Calculated properties

An As substitutional on Si paired with a vacancy on the C sublattice (As_Si–V_C) in 4H-SiC (No. 186) (at the h site of Si and the k site of C, spin moment 0 μB in charge state +3 and 1 μB in charge state +2) was studied in HISS (remark: the pair isn't bound at some charges; such barriers missed their lab check, and real ones can be far lower), where its classical hole capture barrier at charge +2 from the configuration coordinate diagram equals 0.12 eV and its non-radiative hole-capture barrier by Marcus theory, starting from charge state +2 equals 0.12 eV.